compound, space group, system, method, remark, result
a-InZnO (In:Zn = 5:1), -, "O atom (bonded to 3 In; 3.24 Å from the defect) at interstitial H (charge -1; as a hydroxyl; nearest metals Zn at 2.4 Å, Zn at 2.4 Å, Zn at 2.5 Å, In at 2.5 Å and In at 3.1 Å)", r²SCAN, "such values missed their lab check; a learned potential made the glass; metals trap two of the electrons, and in HSE06 such forms are almost never as stable as charge +1; includes a lasting rearrangement of the glass; the sign means little, as η is near 1", ¹⁷O C_Q 3.90 MHz; asymmetry parameter η of the electric field gradient tensor 0.92
Al2Y, Fd-3m, oxygen interstitial defect paired with an yttrium vacancy defect, LAK + defect scattering theory, not checked against measurements, dρ_0/dc (c → 0) 55.7 μΩ cm per at.%
α-cristobalite SiO2(101) surface with 4.9 single silanol groups per nm², -, "band of the umbrella of CH3 bonded to Al (4 modes per cell) at the reacting site after the step O-SiMe3* + Al2Me6 → O-Al2Me5* + SiMe4 (earlier: SiMe3(NMe2) binds at O-H and loses NMe2 as HNMe2), cell area 1.6 nm²", rev-vdW-DF2, not checked against measurements; the product may have lower forms, IR band intensity per simulation cell (electric field along the surface normal) 25 km/mol
a-GaZnO (Ga:Zn = 2:1), -, "O atom (bonded to 2 Ga and 1 Zn at 1.85 to 1.98 Å), defect-free, melt-quenched sample 6", r²SCAN, "such values missed their lab check; a learned potential made the glass; the sign means little, as η is near 1", ¹⁷O C_Q -5.25 MHz; asymmetry parameter η of the electric field gradient tensor 0.99
wurtzite AlN, -, "palladium atom occupying an aluminum lattice site, charge -1, spin 1, about Cs symmetry, nucleus: Al with 4 N at 1.81 to 1.90 Å, 3.16 Å from the atom with the most spin, mean of 2 alike", HSE, the isotropic part lacks core polarization, ²⁷Al principal hyperfine constant Aii (smallest in magnitude) 1.64 MHz; principal ²⁷Al hyperfine coupling of second-largest magnitude 1.82 MHz; principal ²⁷Al hyperfine coupling of largest magnitude 3.56 MHz
WSi2, I4/mmm, K on W's site, RPBE on r2SCAN geometries, not checked against measurements; may not be converged with the cell's size, "K impurity formation energy, referenced to bulk K and bulk W 7.89 eV"
interstitial O in amorphous In2O3, -, "at a site where it rests at charge 0 as a peroxide ion, with O bonded to In at 2.17 Å, In at 2.46 Å, In at 2.46 Å, and O bonded to In at 2.12 Å, In at 2.22 Å", HSE06 (relaxed in HSE06), "a learned potential made the glass; not checked against measurements, and a related check on crystals missed; one site in one model; may include the glass's own relaxation", Ec − ε(−/2−) 1.01 eV; ε(−/2−) − Ev 1.07 eV
short-circuited Mo(110)/wurtzite Al0.67Sc0.33N(0001)/Mo(110) capacitor, -, "8 cation planes thick, ordered alloy with zigzag chains of the rarer cation, at +1% biaxial strain, bcc Mo strained to fit the film, abrupt single-domain model", TASK on r2SCAN+rVV10 geometries, not checked against measurements, out-of-plane electric field in the film (negative when opposite to the polarization) 2.0 MV/cm
monoclinic HfO2, P21/c, "N on O's site next to Ta on Hf's site, on the O site with 4 Hf neighbours at a mean 2.20 Å, net spin 1 μB at charge -1 and 2 μB at charge -2", r²SCAN, the pair isn't bound at some charges; one charge would lose its carrier to a band; such values missed their lab check, "lattice relaxation energy in charge state -1, starting from the relaxed structure of charge state -2 0.67 eV; Huang–Rhys factor in charge state -1, starting from the geometry of charge state -2 12; effective vibrational quantum ħΩ at charge -1 along the generalized coordinate Q between charge states -1 and -2 42 meV; effective vibrational quantum ħΩ at charge -2 along the generalized coordinate Q between charge states -1 and -2 38 meV"
"substitutional magnesium (Mg_Hf) near the interface in an amorphous HfO2-on-SiO2 stack, both layers amorphous", -, "0.2 Å deep into the amorphous SiO2 from interface 2, 7-fold coordinated by O, Fermi level at a-HfO2 VBM, hcp Mg and hcp Hf as references", r²SCAN, one site in one model; includes a wider rearrangement of the stack; not converged with the cell's size; not checked against measurements, "formation energy, charge state 0 6.11 eV"
cubic SrTiO3 (Pm-3m) with F on 4.17% of the O sites (2.1×10²¹ cm⁻³), -, "periodic array of neutral dopants, at the undoped r2SCAN lattice, no spin-orbit coupling", TASK on r2SCAN geometries, not checked against measurements; forms that distort the whole host were lower, dopant-induced energy shift of the lowest-lying state split from the valence-band edge -0.477 eV; SW of the lowest VBM sublevel 14 %; energy of the second-lowest VBM-derived level in the doped crystal relative to the undoped VBM -0.348 eV; spectral weight of the second-lowest sublevel of the split valence band edge 8 %; doping-induced shift of the third-lowest split valence band edge level -0.071 eV; spectral weight of level 3 (third-lowest in energy) of the split valence band edge 40 %
"N(CH3)2* dissociation to CH3NCH2* + H* over Al-precovered, Al-terminated Al3Ta(110) (17.2 adatoms/nm²)", -, surface cell area 1.4 nm², harmonic transition-state theory on rev-vdW-DF2, "this method missed its lab check on clean surfaces' barriers; the surface itself rearranges; the barrier may be too high, as the path starts above the reactants' lowest state; the saddle has no imaginary mode on a rigid slab", "log10(k_rev/s⁻¹) at 300 °C, per site at unit coverages 5.5"